{"compound": "ZrRh2Au", "space_group": "P4/mmm", "method": "r²SCAN", "elastic shear modulus [GPa]": 98.6, "E [GPa]": 256, "Poisson's ratio ν": 0.30, "ρ [g/cm3]": 12.8, "inverse volume compressibility [GPa]": 210, "universal anisotropic index": 0.34}
{"compound": "Mn2CrGeSe6", "space_group": "R3", "method": "r²SCAN", "elastic shear modulus [GPa]": 30.2, "E [GPa]": 79.1, "Poisson's ratio ν": 0.31, "ρ [g/cm3]": 5.54, "inverse volume compressibility [GPa]": 68.6, "universal anisotropic index": 0.13}
{"compound": "Ca2InGa", "space_group": "P4/mmm", "method": "r²SCAN", "elastic shear modulus [GPa]": 24.9, "E [GPa]": 61.9, "Poisson's ratio ν": 0.24, "ρ [g/cm3]": 4.19, "inverse volume compressibility [GPa]": 39.9, "universal anisotropic index": 2.5}
{"compound": "ordered Cd0.25Zn0.75Te", "space_group": "P-43m", "method": "r2SCAN+rVV10", "elastic shear modulus [GPa]": 21.0, "E [GPa]": 55.3, "Poisson's ratio ν": 0.31, "ρ [g/cm3]": 5.73, "inverse volume compressibility [GPa]": 49.4, "universal anisotropic index": 0.70}